Calculated properties

We ran ωB97M-V//ωB97X-D3(BJ) on the gas-phase dissociation GaBr3(OMe2)⁻ (in loosely held pieces) → GaBr2(OMe2) + Br⁻ (remark: not checked against measurements) and found that its D(0 K) is 1.77 eV.

We ran ωB97M-V//ωB97X-D3(BJ) on the gas-phase dissociation SiMe2(NH2)⁺ → SiMe2 + NH2⁺ (remark: not checked against measurements) and found that its D(0 K) is 8.89 eV.

When the gas-phase dissociation MnCp2⁻ → MnCp⁻ + Cp is calculated with ωB97M-V//ωB97X-D3(BJ) (remark: not checked against measurements; the double hybrid and the other functionals disagree), the D(0 K) is 2.61 eV.

When anion dissociation (HfF4⁻ → HfF3 + F⁻, gas phase) is calculated with ωB97M-V//ωB97X-D3(BJ) (remark: not checked against measurements), the D(0 K) is 3.98 eV.

When the gas-phase dissociation SeCl(NEtMe)⁻ (in loosely held pieces) → Se(NEtMe) + Cl⁻ is calculated with ωB97M-V//ωB97X-D3(BJ) (remark: not checked against measurements), the D(0 K) is 0.66 eV.

When the gas-phase dissociation SnCp(OH)⁺ → Sn(OH)⁺ + Cp is calculated with ωB97M-V//ωB97X-D3(BJ) (remark: not checked against measurements), the D(0 K) is 1.32 eV.

When the gas-phase dissociation SiF2(NCO)⁺ → SiF2⁺ + NCO is calculated with ωB97M-V//ωB97X-D3(BJ) (remark: not checked against measurements), the D(0 K) is 5.42 eV.

We ran ωB97M-V//ωB97X-D3(BJ) on the dissociation of MoCl5(AsH3)⁻ into MoCl4(AsH3)⁻ and Cl in the gas phase (remark: not checked against measurements; far from the other functionals) and found that its D(0 K) is 2.87 eV.

When the gas-phase dissociation AlMe2(OPh)⁻ → AlMe(OPh)⁻ + CH3 is calculated with ωB97M-V//ωB97X-D3(BJ) (remark: not checked against measurements), the D(0 K) is 2.27 eV.

When loss of NH3⁺ from gaseous GaH2(NH3)⁺ to leave neutral GaH2 is calculated with ωB97M-V//ωB97X-D3(BJ) (remark: not checked against measurements), the D(0 K) is 5.23 eV.

We ran ωB97M-V//ωB97X-D3(BJ) on the gas-phase dissociation FeI(CO)4⁺ → FeI(CO)3 + CO⁺ (remark: not checked against measurements; a ground state's spin is unsure) and found that its D(0 K) is 7.28 eV.

When the gas-phase dissociation GaMe2(NMe2)⁻ → GaMe2⁻ + NMe2 is calculated with ωB97M-V//ωB97X-D3(BJ) (remark: not checked against measurements; the ion is at best metastable), the D(0 K) is 2.18 eV.